{"formula": "thermal ALD of RhAl on Al/Rh-terminated RhAl(110) from Rh(CH2CHCH2)3, then AlI3, then H2", "case": "doses: 10 Pa for 2 s then 100 Pa for 10 s then 100 Pa for 10 s, with 5 s purges", "xc": "a mean-field microkinetic model on rev-vdW-DF2 (worse than guessing on published processes)", "remark": "this model missed its lab check; the model has no sink for the precursor's carbon, so any that stays limits growth; no growth of RhAl, with solid C favoured; that may be false, as this functional puts deposition too far uphill", "net Al atom uptake per ALD cycle at 100 °C [atoms/nm²]": 0.045, "net Rh atom uptake per ALD cycle at 100 °C [atoms/nm²]": 0.045}